First-principles data

Compound; Symmetry; Case; Method; Remark; Result
Cd₃HgTe₃S; Cm; -; SevenNet-l3i5 (machine-learned potential); -; "vt (polycrystal) 1.417 km s⁻¹; Debye temperature from elastic wave velocities 146.6 K"
GeO₂; -; slab cut parallel to the (001) plane, roughly 7 Å in thickness, outermost Ge sites occupied by Hf; HSE06@PBE; -; computed electronic band gap 3.02 eV
hexagonal CdTe; -; gallium dopant on a cadmium site, dopant: Ga, 5.56%; vdW-DF2; doubtful; "net spin magnetization integrated over the cell 0.481 μ_B; largest single-site spin moment (m_max) 0.082 μ_B"
TaNb₂C₃; Immm; -; MACE-MPA-0 (machine-learned potential); without LO-TO splitting; highest optical phonon frequency at Γ 627 1/cm
ordered W₀.₅Mo₀.₅O₃; Amm2; two-dimensional structure, 2 layers thick; HSE06; -; computed lowest direct bandgap 1.098 eV
TiO₂; Imma; nitrogen dopant on an oxygen site (site 1 of 2), 5% N doping, +3% biaxial strain in the (100) plane; LDA; -; "net spin magnetization integrated over the cell 1 μ_B; largest single-site spin moment (m_max) 0.748 μ_B"
Sn₂Si₃C₂Ge₃ (112̄0) surface; R3m; film 5.6 angstroms in thickness; LDA; -; DOS near EF (about ±0.2 eV) 0.372 states/eV per atom
SnGeTeSe; P1; -; PBE; -; E_form -0.23 eV per atom
CsKH₆SnO₆; R3; -; PBE; -; "G_VRH 6.45 GPa; Hill-averaged Young's modulus 17.86 GPa; highest zone-center phonon frequency of the computed cell 3456 1/cm; E_mix (ref. K₂H₆SnO₆ and Cs₂H₆SnO₆, both R3̄) 10.82 meV per atom; Poisson's ratio νH in the Hill approximation 0.385; polycrystalline longitudinal sound velocity 3.120 km s⁻¹"
CuBiS2; Pnma; (100) surface, 15.4 Å film; r²SCAN; -; ionisation energy 4.53 eV
Al₃As₂Sb (112̄0) surface; P3m1; film 4.1 angstroms in thickness; PBE; -; EA 3.52 eV
NaYS2; R-3m; Cd substituting for Na, 25% Cd; r²SCAN; doubtful: the moment doesn't fit the electron count, so bands are partly filled on this k-mesh; "net spin magnetization integrated over the cell 0.558 μ_B; largest single-site spin moment (m_max) 0.161 μ_B"